Formula	Case	Theory	Remark	Magnitude of the vacuum potential step across the slab [eV]
unsupported (001) nanosheet comprising 6 cationic layers of antipolar Pbca-Hf$_{0.5}$Zr$_{0.5}$O$_2$	indices defined for lattice constants 10.0, 5.2, 5.1 Å, hafnium and zirconium occupying alternate planes, double-sided adsorption with 2 HF per side in a 53 Å² cell	r2SCAN on r2SCAN+rVV10 geometries	not checked against measurements; sensitive to the arrangement of H	0.00